DFT results

* inverse spinel zinc orthostannate (#74): r2SCAN meta-GGA vib. free energy (50 K) 62 meV/atom, vib. free energy (100 K) 61 meV/atom, vib. free energy (200 K) 52 meV/atom, vib. free energy (298 K) 35 meV/atom, vib. free energy (600 K) -54 meV/atom, vib. free energy (1000 K) -227 meV/atom
* LaRu2Ge2 (I4/mmm): r2SCAN meta-GGA direction-averaged coefficient of linear thermal expansion (CLTE) at 300 K 8.3 10⁻⁶/K, average linear CTE (300–1000 K) 8.6 10⁻⁶/K, full-QHA average linear expansion coefficient α at 300 K 8.7 10⁻⁶/K, Gruneisen constant at 300 K 1.42, (∂P/∂T)_V at 300 K 3.0 MPa/K, ZPE-induced relative change in equilibrium volume 0.30 % of volume
* CoSnS (#14), at T = 300 K: r2SCAN meta-GGA force from third-order IFCs as % of that from second-order IFCs at classical thermal displacements 15, percent of heat-carrying phonon scattering due to four-phonon processes 2, percentage of lattice thermal conductivity from wave-like tunnelling 1
* LiSrSb (#62), hole-type charge carriers: HSE06 + SOC maximum power factor per unit relaxation time (PF/τ) at 300 K 3.1 ×10¹⁰ W/(m K² s), maximum power factor per unit relaxation time (PF/τ) at 600 K 10 ×10¹⁰ W/(m K² s), maximum power factor per unit relaxation time (PF/τ) at 900 K 18 ×10¹⁰ W/(m K² s)
* Na2AgSb (#63), hole-type charge carriers: r2SCAN + SOC (remark: The undoped crystal's own electrons and holes change the coefficient by 10 μV/K or more up to 10¹⁸ per cm³ at 900 K, and the second set's often at heavier doping and lower temperature too. Those values hang on the gap, and on giving electrons and holes the same relaxation time. r2SCAN usually makes a gap too narrow. HSE06 gives these bands a gap of 0.99 eV) Seebeck coefficient α for a doping density of 1e+18/cm³ at 900 K 285 uV/K, Seebeck coefficient α for a doping density of 1e+19/cm³ at 900 K 500 uV/K, Seebeck coefficient α for a doping density of 1e+20/cm³ at 900 K 319 uV/K, Seebeck coefficient α for a doping density of 1e+21/cm³ at 900 K 165 uV/K
* Hf6Zn6O (#227), XPS Hf 4f signal, reference: hafnium, in space group 194: r2SCAN meta-GGA binding energy with respect to EF 14.03 eV, core-level shift -0.17 eV, initial-state shift -0.11 eV, screening contribution to the core-level shift -0.06 eV
* Sr2Re6S11 (#167): r2SCAN meta-GGA Sr RMS displacement per axis at 0 K 0.051 Å, Re RMS displacement per axis at 0 K 0.026 Å, S RMS displacement per axis at 0 K 0.048 Å
* MgNb2O6 (magnesium niobate) (#12), negative charge carriers (e⁻): HSE06 + SOC Seebeck coefficient α for a doping density of 1e+18/cm³ at 600 K -815 uV/K, Seebeck coefficient α for a doping density of 1e+19/cm³ at 600 K -616 uV/K, Seebeck coefficient α for a doping density of 1e+20/cm³ at 600 K -418 uV/K, Seebeck coefficient α for a doping density of 1e+21/cm³ at 600 K -223 uV/K